According to r2SCAN, Sr2Pd3In (R-3m, #166) (fixed Ca2Pd3In cell) has a lowest optical phonon at the zone centre (negative if imaginary) of 74.97 cm⁻¹. At the PET-OMat-S (machine-learned potential) level, ScNi2Al (P4/mmm, #123) shows a volume of 13.9 Å³ per atom. At the mBEEF level, Ba6SrCa2Zn3 (Cmm2, #35) ((001) biaxial strain, ε∥ = +3%, ε⊥ = 0) shows a density of states within about 0.4 eV of the Fermi level of 1.173 states/eV per atom. According to r2SCAN, Lu2InF7 (Cmmm) has a mean electronic relative permittivity of 2.593 and a long-wavelength refractive index (mean over directions) of 1.610. According to LDA, KCoO2 (P4/nmm, #129) (biaxial ε∥ = -1%, (001) plane) (remark: not the ground state) has a net moment of 1.00 μB per atom. At the SevenNet-0 (machine-learned potential) level, HfZr2 (P6/mmm, #191) shows a volume of 22.8 Å³ per atom. At the rMS-RPBEl level, AlZn3 (R-3m, #166) shows a volume of 14.9 Å³ per atom. According to LDA, ordered Mg0.6Zn0.3Cd0.1 (Cm, #8) has a calculated band gap of 0.00 eV.